Calculations on a surface Hf atom (bonded to 6 O, and to Cl of the adsorbate; 1.3 Å below the adsorbate-free surface's top heavy atom) beside reacted Si(nPr)Cl3 (split into C3H7Cl2Si (on O) and Cl (on Hf)) on a-HfO$_2$ (6.7 OH/nm²) (areal coverage of 0.84 per square nanometer) with r2SCAN+rVV10 (remark: one small patch, and a learned potential made the glass; other products may be lower) yield a shortest Hf–O bond of 2.01 angstrom, a largest bonded Hf–O distance of 2.35 angstrom and a r(Hf_surf–Cl_ads) of 2.52 angstrom.